Computed values

We ran r²SCAN on a Ga atom (bonded to 4 O; 3.11 Å from the defect) at interstitial H (charge -1; as H on metal; nearest metals In at 1.8 Å, In at 1.9 Å, Ga at 3.1 Å, Ga at 3.2 Å and Zn at 3.4 Å) in amorphous InGaZnO4 (remark: such values missed their lab check; a learned potential made the glass; usually not the lowest form at this charge; includes a lasting rearrangement of the glass) and found that its quadrupole coupling C_Q of ⁷¹Ga is -13.4 MHz and its field-gradient asymmetry η is 0.41.

We ran PBEsol+SOC + Landauer transport on the Σ3 (11-1)/(-1-15)[1-10] asymmetric tilt grain boundary in bcc W (remark: the same calculation in r2SCAN missed its lab check) and found that its specific resistance is 1.35 fΩ m², its mean electron reflection probability (incident from the (11-1) grain) is 51.3 %, its mean electron reflection probability (incident from the (-1-15) grain) is 52.5 % and its Landauer conductance per area is 0.3857 ×10¹⁵ S/m².